Within LDA, Cd3 Hg2 S6 Zn1 in P1, #1 (remark: doubtful: it includes the strain energy of another functional's geometry) is found to have a mixing energy relative to Cd<sub>2</sub>HgS<sub>3</sub> and Zn<sub>2</sub>HgS<sub>3</sub> in the Cmc21 structure of 4.596 meV atom⁻¹. Cd1 Hg1 S3 Zn1 in Cc, #9 was studied in vdW-DF3-opt1 (remark: doubtful: it includes the strain energy of another functional's geometry), where its mixing energy relative to Cd<sub>2</sub>HgS<sub>3</sub> and Zn<sub>2</sub>HgS<sub>3</sub> in the Cmc21 structure equals 0.829 meV atom⁻¹.